Calculated properties

When GeScGaS4 [R3m, rhombohedral] is calculated with rVV10, the V/N is 21 Å3/atom.
We ran LAK on ZrPb2O [Cmmm, orthorhombic] and found that its N(E) within ~0.2 eV of E_F is 0.548 states/eV per atom.
We ran PBEsol on MgCd5Se3Te3 [P3m1] and found that its elastic stiffness constant C13 is 30.86 GPa, its elastic stiffness constant C33 is 71.63 GPa, its elastic stiffness constant C44 is 11.65 GPa, its Poisson's ratio (Hill) is 0.358, its longitudinal wave velocity of the polycrystalline aggregate is 3.405 km/s and its speed of sound (shear waves, polycrystal) is 1.599 km/s.
We ran PBE on Sr2TiSnO6 [I4/m, tetragonal] (remark: doubtful: it includes the strain energy of another functional's geometry) and found that its E_f is -2.7 eV/atom.
We ran Stillinger-Weber (force field) on Cd3HgZn2Te6 [Cm] and found that its modulus of rigidity (Hill average) is 19.35 GPa, its Young's modulus (Voigt–Reuss–Hill average) is 50.96 GPa, its Poisson's ratio (Hill) is 0.316, its longitudinal wave velocity of the polycrystalline aggregate is 3.406 km/s, its speed of sound (shear waves, polycrystal) is 1.765 km/s and its elastic Debye temperature θ_D is 185.4 K.
When ScGa2PO7 [Cm] (+1.5% uniaxial strain along [010]) is calculated with LDA, the a is 6.458 Å, the b-axis lattice constant is 7.759 Å, the c is 5.341 Å, the ρ is 4.300 g/cm³, the ⟨d_NN⟩ is 1.711 Å and the distance from phosphorus to the closest atom in its first coordination shell is 1.521 Å.
When HfNbO4 [P21/m, monoclinic] is calculated with PBEsol, the E_f is -3.1 eV/atom.
When TaNb3N4 [C2/m, monoclinic] (at a pressure of 5 GPa) is calculated with MACE-MPA-0 (machine-learned potential), the V/N is 11 Å3/atom.
When LiNbO2 [P63/mmc] (-1.2% uniaxial strain along [0001]) is calculated with PBEsol, the direction-averaged hole mass m_h (harmonic mean) is 0.609 m_0, the strain energy is 1.158 meV atom⁻¹ and the uniaxial tensile stress (negative in compression) is -3.008 GPa.
When Al2WMo [C2/m] is calculated with rSCAN, the theoretical VBM–CBM gap is 0.0 eV.
We ran GW (G0W0 from PBEsol) on Al4TeSe2S [P3m1, trigonal] (using the Ga4TeSe2S cell parameters) and found that its theoretical smallest direct gap is 2.294 eV.
When B6N5P [R3, rhombohedral] is calculated with GFN1-xTB (tight binding), the compression modulus is 318 GPa.
When Sr2Ti2Bi2OF2 [I4/mmm, tetragonal] is calculated with PBEsol, the N(E) within ~0.2 eV of E_F is 0.389 states/eV per atom.
When Ta3Nb3C2P4 [P-3m1, trigonal] is calculated with MACE-MPA-0 (machine-learned potential), the E_f is -0.5 eV/atom.
We ran LAK on Pb2ZrRuO6 [R3m, rhombohedral] and found that its N(E) within ~0.2 eV of E_F is 0.249 states/eV per atom, its spin polarization near E_F is -100 % and its maximum local spin moment is 1.511 μ_B.
We ran PBEsol on BeZnSeTe [P3m1, trigonal] and found that its elastic Debye temperature θ_D is 287.2 K.
We ran r2SCAN on Ta4NbC5 [R-3m] and found that its N(E) within ~0.2 eV of E_F is 0.334 states/eV per atom.
When HfZrSi2O8 [I-4m2, tetragonal] (-4.5% (110) biaxial strain) is calculated with PET-OMat-S (machine-learned potential), the strain energy is 47.77 meV atom⁻¹ and the mean in-plane stress σ_∥ (positive = tensile) is -15.73 GPa.
We ran Tersoff (force field) on GeSi3 [P-4m2, tetragonal] (+3.6% (100) biaxial strain) and found that its wavenumber of the lowest-lying optical phonon at the Brillouin zone centre (negative if imaginary) is 207.5 cm-1.
When MnFe4 [R-3m, rhombohedral] is calculated with PBEsol (remark: doubtful), the a is 2.414 Å, the c is 29.58 Å, the ρ is 9.291 g/cm³ and the ⟨d_NN⟩ is 2.406 Å.
We ran MACE-MPA-0 (machine-learned potential) on TaReS3Se [P3m1, trigonal] (remark: doubtful: it includes the strain energy of another functional's geometry) and found that its E_f is -0.6 eV/atom.
We ran PBE on NiAs-type MgTe [P63/mmc] (remark: without LO-TO splitting) and found that its top zone-centre optical mode is 297 cm-1.
When K2NiF4-type Ba2RuO4 [I4/mmm] (+2% uniaxial strain along [100]) is calculated with PBEsol, the N(E) within ~0.2 eV of E_F is 0.555 states/eV per atom, the strain energy is 1.453 meV atom⁻¹ and the uniaxial tensile stress (negative in compression) is 2.003 GPa.
When Mg3Mn3CoO8 [C2/m, monoclinic] is calculated with r2SCAN, the net spin moment is 0.3 μ_B/atom.